Calculated properties

With ωB97M-V/SMD//B3LYP-D4, we obtain for third transition state, OH⁻(aq) cleavage of Si-Si in Si(SiH₃)(OH)₂-SiH₃ (cluster model of Si) (2 further explicit waters, etchant at 1 mol/L, associative path; at this point: H transfer) an IAO-derived charge of the silicon center of 1.52 e and an intrinsic atomic orbital (IAO) charge of the departing silicon of -0.07 e. Calculations on third transition state, OH⁻(aq) cleavage of Si-Si in Si(SiH₃)₂(OH)-SiH₃ (cluster model of Si) (no further explicit waters, etchant at 1 mol/L, associative path; at this point: H transfer) with ωB97M-V/SMD//B3LYP-D4 yield an IAO-derived charge of the silicon center of 1.08 e and an intrinsic atomic orbital (IAO) charge of the departing silicon of -0.01 e. Calculations on the third transition state in the aqueous cleavage of the Si-Ge bond of Si(OH)-Ge at a corner of a ten-atom cage cut from silicon and capped with H, as on a (111) face, with Si elsewhere (a cluster model of SiGe) by HF (3 further explicit waters, etchant at 1 mol/L, associative path; at this point: H transfer) with ωB97M-V/SMD//B3LYP-D4 yield an IAO-derived charge of the silicon center of 1.12 e and an intrinsic atomic orbital (IAO) charge of the departing germanium of -0.16 e. Calculations on the second transition state in the aqueous cleavage of the Si-N bond of Si(NHSiH3)F2-NHSiH3 (a cluster model of silicon nitride) by H3PO4 with H3O⁺ (3 further explicit waters, etchant at 1 mol/L, its parts already together, associative path; at this point: Si-N breaks) with ωB97M-V/SMD//B3LYP-D4 (remark: the vibrations don't confirm a saddle) yield an IAO-derived charge of the silicon center of 2.02 e and an intrinsic atomic orbital (IAO) charge of the departing nitrogen of -1.02 e. Calculations on the second intermediate in the aqueous cleavage of the Si-Si bond of Si(SiH₃)F₂-SiH₃ (a cluster model of silicon) by HF₂⁻ (1 further explicit water, etchant at 1 mol/L, associative path; at this point: with the bond broken and a new group on the center) with ωB97M-V/SMD//B3LYP-D4 yield an IAO-derived charge of the silicon center of 1.66 e and an intrinsic atomic orbital (IAO) charge of the departing silicon of -0.26 e. With ωB97M-V/SMD//B3LYP-D4, we obtain for the third transition state in the aqueous cleavage of the Si-Si bond of SiH(NH2)2-SiH3 (a cluster model of silicon-rich nitride) by F⁻ (3 further explicit waters, etchant at 1 mol/L, associative path; at this point: H transfer) an IAO-derived charge of the silicon center of 1.63 e and an intrinsic atomic orbital (IAO) charge of the departing silicon of 0.04 e.